First-principles data

Calculations on Ac3Pt4Si2 (actinium platinum silicide) (C2/m) with r²SCAN yield a 3p-projected electron count per Si site in the occupied bands of 2.8 and a mean energy of the filled silicon 3p states measured from the Fermi level of -3.19 eV.